Calculated properties

formula  space group  system  theory  remark  result
Bi<sub>3</sub>Au<sub>6</sub>Te<sub>2</sub>Se  Cm  at the lattice parameters of Au<sub>6</sub>Sb<sub>3</sub>Te<sub>2</sub>Se  r2SCAN  -  DOS within ~0.4 eV of E<sub>F</sub> 0.359 states/eV per atom
Ti10PbSi  C2/m  -  HSE06  -  DOS within ~0.4 eV of E<sub>F</sub> 0.700 states/eV per atom; maximum phonon frequency at Γ (simulation cell) 305.0 1/cm
SrCdCu₄O₆  Pmm2, orthorhombic  +3.6% biaxial (001) strain at constant perpendicular cell length  r2SCAN  -  DOS within ~0.4 eV of E<sub>F</sub> 0.311 states/eV per atom; half-trace of the in-plane stress tensor (compression negative) 10.38 GPa
Mo<sub>2</sub>W<sub>2</sub>Si<sub>7</sub>Ge  I4mm  -  r²SCAN+SOC  -  DOS within ~0.4 eV of E<sub>F</sub> 0.108 states/eV per atom
Si<sub>4</sub>CGe<sub>3</sub>  Amm2  -  mBEEF  -  DOS within ~0.4 eV of E<sub>F</sub> 0.067 states/eV per atom
ZnCuO2  P4/mmm  -  HSE06+D3(BJ)  -  DOS within ~0.4 eV of E<sub>F</sub> 0.283 states/eV per atom; maximum phonon frequency at Γ (simulation cell) 510.9 1/cm; mixing enthalpy with respect to Fm-3m ZnO and Fm-3m CuO -3.958 meV atom⁻¹
Mg2CoZnCu2  C2/m  -  HISS  -  DOS within ~0.4 eV of E<sub>F</sub> 0.285 states/eV per atom; modulus of rigidity (Hill average) 41.30 GPa; VRH Young's modulus 108.8 GPa; maximum phonon frequency at Γ (simulation cell) 313.4 1/cm; mixing enthalpy with respect to R-3m Mg<sub>2</sub>CoZn<sub>3</sub> and R-3m Mg<sub>2</sub>CoCu<sub>3</sub> -43.74 meV atom⁻¹; Hill-averaged Poisson ratio 0.317
Hf2Pt2Se7Te  Pm  -  rVV10  -  DOS within ~0.4 eV of E<sub>F</sub> 0.218 states/eV per atom
Ga<sub>2</sub>Zn<sub>2</sub>Ca  Fmmm  -  r2SCAN  -  DOS within ~0.4 eV of E<sub>F</sub> 0.327 states/eV per atom; maximum phonon frequency at Γ (simulation cell) 238.0 1/cm
Rh<sub>2</sub>Ti<sub>2</sub>La  Fmmm  -  mBEEF  -  DOS within ~0.4 eV of E<sub>F</sub> 0.873 states/eV per atom
Al<sub>3</sub>Ni<sub>4</sub>Ge  Im-3m  -  PBEsol  -  DOS within ~0.4 eV of E<sub>F</sub> 0.372 states/eV per atom; modulus of rigidity (Hill average) 66.20 GPa; VRH Young's modulus 176.5 GPa; maximum phonon frequency at Γ (simulation cell) 354.4 1/cm; mixing enthalpy with respect to Pm-3m NiAl and Pm-3m NiGe -19.69 meV atom⁻¹; Hill-averaged Poisson ratio 0.333
ZnAl<sub>2</sub>Mo<sub>3</sub>V<sub>6</sub>  Immm  -  HSE06  -  DOS within ~0.4 eV of E<sub>F</sub> 0.682 states/eV per atom
Ag<sub>3</sub>CuV<sub>6</sub>  Amm2  -  r2SCAN  -  DOS within ~0.4 eV of E<sub>F</sub> 0.789 states/eV per atom; maximum phonon frequency at Γ (simulation cell) 305.1 1/cm; mixing enthalpy with respect to I4/mmm V<sub>3</sub>Ag<sub>2</sub> and I4/mmm V<sub>3</sub>Cu<sub>2</sub> 33.95 meV atom⁻¹
CdBa<sub>4</sub>  P-1  -  vdW-DF3-opt1  -  DOS within ~0.4 eV of E<sub>F</sub> 1.356 states/eV per atom
rock-salt HgO  Fm-3m  -  LDA  -  DOS within ~0.4 eV of E<sub>F</sub> 0.341 states/eV per atom; maximum phonon frequency at Γ (simulation cell) 350.9 1/cm
Al<sub>10</sub>TiNb  P312  -  HSE06  -  DOS within ~0.4 eV of E<sub>F</sub> 0.476 states/eV per atom
Pd<sub>2</sub>TiZr<sub>3</sub>  Amm2  -  LDA (VWN)  -  DOS within ~0.4 eV of E<sub>F</sub> 0.788 states/eV per atom
rock-salt HfN  Fm-3m  -  HSE06  -  DOS within ~0.4 eV of E<sub>F</sub> 0.249 states/eV per atom
LuScIn4S8  C2/m  -  PBEsol  -  DOS within ~0.4 eV of E<sub>F</sub> 0.379 states/eV per atom
TaZr<sub>3</sub>Si<sub>4</sub>Te<sub>4</sub>  I4mm  -  r²SCAN+rVV10  -  DOS within ~0.4 eV of E<sub>F</sub> 0.274 states/eV per atom
Al<sub>2</sub>NbHf<sub>3</sub>  C2/m  -  HSE06  -  DOS within ~0.4 eV of E<sub>F</sub> 0.605 states/eV per atom
Pb<sub>3</sub>La<sub>4</sub>GeO<sub>4</sub>  I4mm  at the lattice parameters of La<sub>4</sub>SnPb<sub>3</sub>O<sub>4</sub>  GAM  doubtful  DOS within ~0.4 eV of E<sub>F</sub> 0.426 states/eV per atom
NbTa<sub>2</sub>N<sub>3</sub>  P-62c  -  HSE06  -  DOS within ~0.4 eV of E<sub>F</sub> 0.074 states/eV per atom
Ge2C  I-4m2  -  WC  -  DOS within ~0.4 eV of E<sub>F</sub> 0.082 states/eV per atom